We ran DFT (r2SCAN) on BaCu₂Al [R3̄m, no. 166] (+2.25% uniaxial strain along [0001], other dimensions held) and found that its calculated band gap is 0.0 eV.